r2SCAN on HSE06 geometries run on wurtzite AlN (P63mc), Zr on Al's site next to interstitial H, charge +1, spin 1/2, about Cs symmetry (remark: this charge is never the stable one) finished: total net spin on aluminum atoms = 0.06 electrons, total net spin on hydrogen atoms = 0.48 electrons, total net spin on nitrogen atoms = 0.44 electrons, total net spin on zirconium atoms = 0.02 electrons